Computed values

According to DFT-PBEsol, trigonal lithium metaniobate has a hole mass (harmonic mean over directions) of 1.855 m_e.